Computed values

α-cristobalite SiO2(101) with 4.9 single silanols per nm², reaction O-Hf(NEtMe)3* + N2H4 → O-Hf(NEtMe)2(NHNH2)* + HNEtMe (co-reactant's ligand exchange; following O-H* + Hf(NEtMe)4 → O-Hf(NEtMe)3* + HNEtMe; the grafted Hf is bonded to one O and one OH of the surface), 1.63 nm² cell
functional: rev-vdW-DF2//r2SCAN+rVV10
remark: r2SCAN+rVV10 missed its lab check on barriers; a barrierless path may exist; a higher saddle may lie on the way; a lower path may exist
energy barrier measured from the adsorbed state: 1.20 eV
transition-state energy relative to the separated reactants: 0.18 eV

Au(111) with 3.4×10¹⁴ Cl/cm² on its terrace, etch step *AuCl2 + *Cl → AuCl3(g) (the Au is an adatom, and takes Cl from the terrace), 1.16 nm² supercell
functional: r2SCAN+rVV10
remark: not checked against measurements; the saddle may be that of another motion
E_a from the initial state of the path: 1.09 eV
energy barrier of the back reaction from the adsorbed products: 0.03 eV
overall activation energy with desorption included, taken as the largest climb from any state to a later one: 3.94 eV

bare Rh(111), reaction N2H4 → NHNH2* + H* (dissociative adsorption), 0.99 nm² cell
functional: rev-vdW-DF2//r2SCAN+rVV10
remark: r2SCAN+rVV10 missed its lab check on barriers; its electronic state is in doubt; r2SCAN+rVV10's magnetism here may be an artefact
energy barrier measured from the adsorbed state: 0.84 eV
transition-state energy relative to the separated reactants: -0.71 eV
ΔE‡_rev: 0.75 eV

AlN(10-10) with NH2 on every surface Al and H on every surface N, one per atom, reaction N-AlCl2* + NH3 → N-AlCl(NH2)* + HCl (co-reactant's ligand exchange; following N-H* + AlCl3 → N-AlCl2* + HCl; the grafted Al is bonded to one N and two NH2 of the surface), 0.93 nm² supercell
functional: rev-vdW-DF2//r2SCAN+rVV10
remark: r2SCAN+rVV10 missed its lab check on barriers; a higher saddle may lie on the way
energy barrier measured from the adsorbed state: 0.81 eV
transition-state energy relative to the separated reactants: 0.36 eV
backward barrier from an intermediate: 0.69 eV
overall reaction barrier, maximum energy rise from any state to a subsequent state, including product desorption: 1.46 eV

fluorine-covered silicon (111) surface, reaction H2(g) + F* → H* + HF(g) (exchange with a surface group; the two bonds swap partners) at a surface Si atom, 1.15 nm² supercell
functional: r2SCAN+rVV10
remark: not checked against measurements
energy barrier measured from the adsorbed state: 2.15 eV
transition-state energy relative to the separated reactants: 2.13 eV
reverse barrier height with respect to the products in their adsorbed state: 1.42 eV

2×1 reconstruction of the clean Ge(001) surface, reaction SiH3CH3(g) → SiH2CH3* + H* (dissociative adsorption) at neighbouring atoms of two dimers in one row (bare Ge and bare Ge), 2.56 nm² supercell
functional: RPBE//r2SCAN+rVV10
remark: r2SCAN+rVV10 missed its lab check on barriers
energy barrier measured from the adsorbed state: 0.69 eV
transition-state energy relative to the separated reactants: 0.78 eV
ΔE‡_rev: 1.37 eV
overall activation energy, largest rise from any state to a later one: 0.78 eV

TiN(111), with a full layer of O in the places of the next N, and H on one O in three, reaction pyridine → C5H4N* + H* (by C-H scission), 0.93 nm² cell
functional: r2SCAN+rVV10
remark: this method missed its lab check on barriers; from a constrained structure, not a true saddle
reaction barrier from the adsorbed state: 3.72 eV
transition-state energy relative to the separated reactants: 2.90 eV

Si(001)-(2×1):H, reaction BCl3(g) + H* → BCl2* + HCl(g) (exchange with a surface group; the two bonds swap partners) at a surface Ge atom next to Si, 2.36 nm² supercell
functional: r2SCAN+rVV10
remark: not checked against measurements
energy barrier measured from the adsorbed state: 1.37 eV
transition-state energy relative to the separated reactants: 1.11 eV
reverse barrier height with respect to the products in their adsorbed state: 0.76 eV
overall reaction barrier, maximum energy rise from any state to a subsequent state, including product desorption: 1.37 eV

a-Al2O3 (7.2 OH/nm²), reaction O-H* + Ru(cymene)(chd) → O-Ru(cymene)(chd·H)* (Ru(cymene)(chd) = (1,3-cyclohexadiene)(p-cymene)ruthenium), surface cell area 1.11 nm²
functional: ωB97M-V//r2SCAN+rVV10
remark: r2SCAN+rVV10 missed its lab check on barriers; a lower path may exist; crowded by its periodic images; includes a surface proton's move; one patch of a glass that a learned potential made; the saddle may be that of another motion; the slab has a lower form
reaction barrier from the adsorbed state: 0.98 eV

amorphous HfO2 with 6.7 F per nm², ligand transfer F* + Si(CH3)3(NMe2) → NMe2* + SiF(CH3)3, which hands NMe2 to a top Hf atom (originally bonded to 5 F and 1 O), 1.19 nm² cell
functional: r2SCAN+rVV10
remark: this method missed its lab check on barriers; one patch of a glass that a learned potential made; the surface is metastable, as it has a lower form
energy barrier from the adsorbed state: 1.25 eV
transition-state energy relative to the separated reactants: 0.05 eV
energy barrier of the back reaction from the adsorbed products: 0.54 eV
overall activation energy with desorption included, taken as the largest climb from any state to a later one: 1.25 eV

β-Si3N4(0001) with 6.0 NH2 and 6.0 NH per nm², etch step (*N)2(*NH)SiBr + HF(g) + H2O(g) → (*N)2SiBrF···*NH2 + H2O(g) (HF adding across the Si-N back bond (to *NH), with H2O as the proton's relay), 1.50 nm² cell
functional: rev-vdW-DF2//r2SCAN+rVV10
remark: r2SCAN+rVV10 missed its lab check on barriers
activation energy E_a with respect to the adsorbed reactant state: 1.51 eV
transition-state energy relative to the separated reactants: 0.39 eV

clean Ge(001)-(2×1) with a top layer of As, reaction 2 As (top layer) → As2(g) + a dimer vacancy (desorption of a group V dimer) at the two atoms of one dimer (bare As and bare As), 2.56 nm² supercell
functional: r2SCAN+rVV10
remark: not checked against measurements; for the first to leave a perfect terrace; no saddle was found
reaction barrier: 5.35 eV